Computed values

compound & symmetry & case & theory & length of the most stretched Ru–Ru bond at 12.5% tensile strain [Å] & length of the most stretched Ru–Ru bond at 15% tensile strain [Å] \\
\hline
Ru & P6$_{3}$/mmc & ordered alloy with chromium at a site fraction x = 1/16 on the ruthenium sublattice, P$\bar{6}$m2 Ru$_{15}$Cr cell, zero net charge, [0001] tensile loading, transverse and shear stresses relaxed & DFT (r2SCAN) & 3.035 & 3.141 \\